When AlH(N(CH3)2) adsorbed on Al/Ir-terminated IrAl(110) is calculated with rev-vdW-DF2 (remark: a bond is so stretched that an adsorbate may be little more than its pieces), the smallest bond length between Al of the adsorbate and Ir of the surface is 2.40 Å, the minimum Al-Al bond length between adsorbate and surface is 2.89 Å, the smallest bond length between H of the adsorbate and Ir of the surface is 1.64 Å, the Al–N bond length in the adsorbate is 1.78 Å and the longest C–N bond in the adsorbed species is 1.46 Å.

We ran rev-vdW-DF2 on Al(hfac) adsorbed on Ir(111) (hfac: hexafluoroacetylacetonate) and found that its smallest bond length between Al of the adsorbate and Ir of the surface is 2.50 Å, its smallest bond length between O of the adsorbate and Ir of the surface is 2.13 Å, its smallest bond length between C of the adsorbate and Ir of the surface is 2.16 Å, its longest Al–O bond in the adsorbed species is 1.89 Å, its longest O–C bond in the adsorbed species is 1.44 Å and its longest carbon-carbon bond length in the adsorbate is 1.54 Å.